bilayer of boron phosphide on WSSe (S-W-Se from the bottom) in AbA Bc stacking, site order bottom to top, uppercase = anion, coherently strained layers by optB86b-vdW (remark: not checked against measurements; sensitive to the choice of valence shells) → interlayer spacing between the facing atomic planes 3.355 Å
the reaction Ir(EtCp)(chd)* → Ir(cyclo[C(CHCH3)CHCHCHCH])(chd)* + H* on Ir(211) precovered with 7.7 CO per nm², 1.82 nm² cell, chd: 1,3-cyclohexadiene by RPBE//rev-vdW-DF2 (remark: an adsorbate's ring lies on the surface, and has nearly left its metal; the barrier may be far too high, as the path may not begin at the reactant's lowest pose; the reactant is unbound in this method, so this means little) → activation barrier from the adsorbed reactant 2.18 eV
SrTiO3 in the perovskite structure with 4 Nd and 4 Al substituting for Sr and Ti, respectively, per 8 f.u., single quasi-random supercell, zero stress by PBEsol (remark: not checked against measurements) → energy relative to 0.5 perovskite SrTiO3 + 0.5 perovskite NdAlO3 81.8 meV per formula unit
amorphous In-Ga-Zn-O (In:Ga:Zn = 2:3:1), O atom (bonded to 2 In and 1 Ga; 3.34 Å from the defect) at interstitial H (charge -1; as H on metal; nearest metals Zn at 1.6 Å, Zn at 1.8 Å, In at 2.6 Å, Ga at 3.1 Å and Ga at 3.4 Å) by r2SCAN (remark: such values missed their lab check; a learned potential made the glass; usually not the lowest form at this charge; includes a lasting rearrangement of the glass) → quadrupole coupling C_Q of ¹⁷O 5.86 MHz, field-gradient asymmetry η 0.70